Calculated properties

1. ScCoB2 in Pnma: a learned potential, on a structure that the potential relaxed and DFT didn't mean atomic volume of the structure optimised with a machine-learned potential and not with DFT 10.05 Å^3/atom, E_f (MLIP energy and geometry, not DFT-relaxed) -0.668 eV atom⁻¹, energy relative to competing phases from a machine-learning potential, on a geometry optimized with the potential but not with DFT 32 meV per atom
2. ordered Mg0.5Zn0.5GeAs2 in P2221: r2SCAN meta-GGA electronic dielectric permittivity εel (r2SCAN meta-GGA) 11.83